Calculated properties

Compound & Space group & Case & Functional & Remark & Result \\
\hline
IrCo & P4/nmm, No. 129 & Mn incorporated on the Ir sublattice (next to 4 Co and 8 Ir), with 12.5% manganese & GGA-PBE & - & lattice parameter a 2.685 Å; c 14.09 Å; average distance from the dopant site to its 12 nearest neighbors 2.664 Å; ΔV/V (per-atom volumes) -1.055 % \\
Ga₃Al₅Au₄ & P-43m, No. 215 & - & GGA-PBEsol & - & ΔH_f -0.39 eV/atom \\
calcium sulfide & I4/mmm, No. 139 & neutral Ca vacancy, in-plane strain: -1.5% biaxial, plane: (001), cell size: 32 atoms, μ_Ca at the Ca-rich limit & GGA-PBE & - & formation enthalpy 7.22 eV \\
Pt₄ScCa & F-43m, No. 216 & Sr incorporated on the Ca sublattice, site fraction 1/4 & r²SCAN & - & D(E) averaged from about 0.4 eV below to about 0.4 eV above E_F 0.627 states/eV per atom \\
AlIn2GaAs4 & P-42m & - & B3LYP & - & calculated bandgap energy 1.47 eV \\
Si₆Sn₃GeC₂ & P3, No. 143 & - & PET-MAD-S 1.6 (machine-learned potential) & - & Voigt–Reuss–Hill shear modulus 59.21 GPa; E_Hill 146.5 GPa; frequency of the highest optical mode at Γ in the computed cell 751.2 cm⁻¹; enthalpy of mixing ΔH_mix from the P31m end members Si₂SnGe and Si₂SnC -39.95 meV/atom; ν (Hill average) 0.237; speed of sound (longitudinal, polycrystalline) 6.193 km/s \\
Zn₃Mg₃SSe₅ & Cm, No. 8 & (010) surface plane, slab thickness = 6.2 Å & GGA-PBE & - & VBM depth below vacuum 5.93 eV \\
GaInS₃ & R32, No. 155 & - & PET-MAD-S 1.6 (machine-learned potential) & - & mean atomic volume 20.2 A^3/atom \\
IrPtSi2 & P21/m & (010) surface, 7.1 Å film & MACE-MPA-0 (machine-learned potential) & - & surface energy σ 1.80 J/m^2 \\
NiMgO₂ & R-3m, No. 166 & (11-20) surface plane, slab thickness = 9.0 Å & DFT-LDA & - & total magnetic moment per atom 0.44 μB/atom \\
MoTaS₂Se₂ & P3m1, No. 156 & - & DFT-LDA & doubtful & D(E) averaged from about 0.4 eV below to about 0.4 eV above E_F 0.358 states/eV per atom \\
GeAs₃ & Im-3m, No. 229 & - & GGA-PBE & - & mean atomic volume 20.2 A^3/atom \\